First-principles data

Formula	Case	Theory	Remark	Activation free energy at 25 °C (largest rise from the reactants or any earlier minimum) [kJ/mol]	Base-10 logarithm of the per-bond Eyring rate in s⁻¹ at 25 °C and an etchant concentration of 1 mol L⁻¹
the aqueous cleavage of the W-N bond of WO2(OH)-NHWO2OH (a cluster model of the oxidised surface of a nitride of W) by OH⁻	3 further explicit waters, etchant at 1 mol/L, hydrolysis	ωB97M-V/C-PCM//B3LYP-D4	this method missed its lab check; the metal has fewer neighbors than in many solids, so may react far more easily than its film; the metal may hold too few waters; ωB97M-V's barriers on metals are below measured ones; forms with a further bridge, which can be much lower, were left out	10.6	10.9